First-principles data

We ran HSE06 on Cl on O's site next to Ga on Zr's site in monoclinic ZrO2 [P21/c] (charge -1, spin 1/2, on the O site with 3 Zr at a mean 2.09 Å, about C1 symmetry, nucleus: Zr with 7 O at 2.03 to 2.32 Å, 3.97 Å from the atom with the most spin) (remark: hardly checked against measurements for such a metal; this charge is never the stable one; the orbital term is left out, and may be large; the isotropic part lacks core polarization) and found that its ⁹¹Zr anisotropic hyperfine coupling constant b (A∥ = a + 2b) is 0.77 MHz.